Task: estimate the ωB97M-V//ωB97X-D3(BJ) result for gaseous CHF2CFCH2F (remark: not checked against measurements).
Answer: adiabatic ionization potential 8.62 eV

Q: What does CCSD(T)//ωB97X-D3(BJ) give for gaseous RuBr2(CO)2 (name: dibromodicarbonylruthenium) (remark: not checked against measurements; a ground state's spin is unsure)?
A: The adiabatic ionization potential is 9.08 eV.

Q: What does ωB97M-V//ωB97X-D3(BJ) give for gaseous MoOCl(NEtMe) (name: chloro(ethylmethylamido)oxomolybdenum) (remark: not checked against measurements; a ground state's spin is unsure)?
A: The adiabatic ionization potential is 7.43 eV, the vertical electron affinity EA_v is 1.21 eV and the adiabatic electron affinity (EA_a) is 1.41 eV.

Q: What does ωB97M-V//ωB97X-D3(BJ) give for gaseous SbH(SiMe3) (name: hydrido(trimethylsilyl)antimony) (remark: not checked against measurements)?
A: The adiabatic ionization energy (rearranged cation) is 7.53 eV.

Q: What does r²SCAN-D4//ωB97X-D3(BJ) give for gaseous GeOI2 (name: diiodooxogermanium) (remark: not checked against measurements)?
A: The adiabatic ionization potential is 9.41 eV and the adiabatic electron affinity (EA_a) is 2.81 eV.

Q: What does PBE0-D3(BJ)//ωB97X-D3(BJ) give for gaseous Pt(CO)3 (name: tricarbonylplatinum)?
A: The adiabatic ionization potential is 8.57 eV.

Task: estimate the ωB97M-V//ωB97X-D3(BJ) result for gaseous CF2OCFCF2 (remark: not checked against measurements).
Answer: adiabatic ionization potential 7.91 eV

Task: estimate the r²SCAN-D4//ωB97X-D3(BJ) result for gaseous TiI2 (name: titanium diiodide) (remark: not checked against measurements).
Answer: adiabatic ionization potential 7.63 eV

Task: estimate the ωB97M-V//ωB97X-D3(BJ) result for gaseous NiCl(OH2) (name: aquachloronickel) (remark: not checked against measurements).
Answer: adiabatic ionization potential 8.03 eV

Q: What does PBE0-D3(BJ)//ωB97X-D3(BJ) give for gaseous Zr(OH)2 (name: dihydroxozirconium) (remark: not checked against measurements; a ground state's spin is unsure)?
A: The adiabatic ionization potential is 6.12 eV, the vertical electron affinity EA_v is 0.41 eV and the adiabatic electron affinity (EA_a) is 0.45 eV.

Task: estimate the ωB97M-V//ωB97X-D3(BJ) result for gaseous BCl(SMe) (name: chloro(methanethiolato)boron) (remark: not checked against measurements).
Answer: adiabatic ionization potential 6.75 eV

Task: estimate the ωB97M-V//ωB97X-D3(BJ) result for gaseous TiF3(PMe3) (name: trifluoro(trimethylphosphine)titanium) (remark: not checked against measurements).
Answer: adiabatic ionization potential 6.68 eV